| compound | system | method | remark | ε(+4/+3) − E_VBM (monoclinic HfO₂) [eV] |
|---|---|---|---|---|
| V_O–2H complex near the interface of m-HfO₂(001) on a-SiO₂ | 5.9 Å from interface 1 in m-HfO₂ | HSE06 | one site in one model; a metastable level; the passivant doesn't stay bonded at the defect; this method missed its lab check | 3.40 |